First-principles data

Within SevenNet-l3i5 (machine-learned potential), SnSi3 in P-4m2 is found to have an atomic volume of 24.0 A^3/atom.

Within DFT (PBE), LaBi2TiO6 in P3m1, trigonal is found to have a density of 7.875 g cm⁻³, an avg. NN distance r_NN of 2.264 angstrom, a unit cell dimension a of 3.769 angstrom, a lattice parameter c of 12.01 angstrom and an average Bi-site bond length (first coordination sphere) of 2.411 angstrom.